* YMn2Co2 in I4/mmm, -0.5% isotropic strain within the (110) plane: DFT (PBEsol) (remark: doubtful) total magnetic moment per atom 0.0 μ_B/atom